First-principles data

| Crystal | Space group | System | Theory | Calculated widest gap near the Fermi level [eV] | Calculated gap between filled and empty levels [eV] | Net spin moment of the cell [μB] | Largest spin moment on one atom [μB] |
|---|---|---|---|---|---|---|---|
| AlPS2Se2 | P222 | neutral Al vacancy (next to 4 S), 24-atom cell | DD-r²SCANH | 2.332 | 2.332 | 1 | 0.306 |